{"compound": "monoclinic gallium oxide", "system": "nitrogen interstitial (N_i), charge 0, spin 1/2, about C1 symmetry, nucleus: O with 3 Ga at 1.83 to 1.97 Å, 3.63 Å from the atom with the most spin", "method": "r2SCAN on HSE06 geometries", "quadrupole coupling eQVzz/h of ¹⁷O [MHz]": 4.71, "net spin on the atom (in its Voronoi cell) [electrons]": 0.012}
{"compound": "α-quartz SiO2", "space_group": "P3221", "system": "Al on Si's site next to C on Si's site, charge +1, spin 1, about C1 symmetry, nucleus: O with 1 Si at 1.60 Å and 1 Al at 1.68 Å, 5.17 Å from the atom with the most spin", "method": "r2SCAN on HSE06 geometries", "quadrupole coupling eQVzz/h of ¹⁷O [MHz]": -3.06, "net spin on the atom (in its Voronoi cell) [electrons]": 0.116}